DFT results

Task: estimate the PET-OMAD-S (machine-learned potential) result for In3AlP3Bi (space group R3m).
Answer: K0 57 GPa

Q: What does DFT-PBEsol give for IrNiSi2 (space group Pmm2) (remark: without LO-TO splitting)?
A: The highest phonon wavenumber at q = 0 (without LO–TO splitting) is 396 cm⁻¹.

Task: estimate the DFT-HSE06 result for Mg3RhGa2 (space group Immm) (ε_[100] = -2%, uniaxial) (remark: doubtful: it relaxed to a cell whose proportions differ from the given one's by over 8%).
Answer: mean density of states in a window of roughly ±0.2 eV centred on EF 0.336 states/eV per atom, strain-induced change in total energy 2.137 meV/atom and uniaxial normal stress (compression negative) -2.114 GPa

Q: What does rVV10 give for F (space group R-3m) (at 3 GPa)?
A: The lowest optical-branch frequency at the BZ center (negative for an imaginary mode) is 62.58 cm⁻¹.

Q: What does DFT-r2SCAN give for BaSc2HfO6 (space group R3)?
A: The volume is 13 Å3/atom.

Q: What does DFT-PBEsol give for NiCo2SiGe (space group P-6m2)?
A: The C33 is 362.8 GPa, the C44 is 90.91 GPa, the intraband plasma frequency ωp (isotropic average) is 4.073 eV, the ab-plane unscreened plasma frequency is 4.468 eV, the ωp ∥ c is 3.135 eV and the product of resistivity and electron mean free path, averaged over directions is 11.00 10⁻¹⁶ Ω m².

Q: What does r2SCAN+SOC give for Ir2CuPtAl4 (space group C222)?
A: The E_form is -0.8 eV atom⁻¹.

Q: What does HSEsol give for TaMo (space group Cmme)?
A: The volume is 16 Å3/atom.